DFT results

cubic Na2SrCdCl6 (Fm-3m) / HSE06 / theoretical direct gap Eg,dir: 4.951 eV
zinc-blende ZnS (F-43m), -1% biaxial strain in the (110) plane / LDA+U / strain energy: 2.038 meV atom⁻¹ / average in-plane stress (σxx + σyy)/2 (tensile > 0): -1.645 GPa
orthorhombic ordered In0.5Al0.5P0.5As0.5 (Pmm2) / r²SCAN / V/N: 24.2 A^3/atom
monoclinic BaSrCaTeO6 (Cm) / RS-DDH / theoretical direct gap Eg,dir: 6.239 eV